Q: What does PET-OMat-S (machine-learned potential) give for tetragonal Mg1 Pt2 Ti1 in #123?
A: The energy of formation is -0.9 eV/atom.

Task: estimate the mBEEF result for Zr2NbSi2 in P4/mbm.
Answer: energy of formation -0.8 eV/atom

Task: estimate the HSE06 result for monoclinic Cd1 S1 Se2 Te1 Zn3 in #8.
Answer: energy of formation -0.8 eV/atom

Task: estimate the PBEsol result for MgZnZr6O2 in Fm-3m.
Answer: energy of formation -1.1 eV/atom

Task: estimate the r²SCAN result for tetragonal Al4 As5 Ga1 in #119.
Answer: energy of formation -0.6 eV/atom

Task: estimate the AM05 result for orthorhombic Cs2 Se3 Ti1 in #63.
Answer: energy of formation -1.4 eV/atom

Q: What does PET-OMat-S (machine-learned potential) give for hexagonal Mg1 Zn3 in #194?
A: The energy of formation is -0.1 eV/atom.

Task: estimate the LDA result for rhombohedral H6 La1 Rh1 in #166.
Answer: energy of formation -0.6 eV/atom

Task: estimate the LDA result for monoclinic Cs1 I6 K2 Tl3 in #8.
Answer: energy of formation -1.3 eV/atom

Q: What does MACE-MPA-0 (machine-learned potential) give for Ti3ReNi2 in P4/mmm?
A: The energy of formation is -0.4 eV/atom.

Q: What does PBEsol give for MgGa2O3Se in P1?
A: The energy of formation is -1.7 eV/atom.

Q: What does PET-MAD-S 1.6 (machine-learned potential) give for tetragonal As1 Bi2 Ga1 In2 in #119?
A: The energy of formation is -0.1 eV/atom.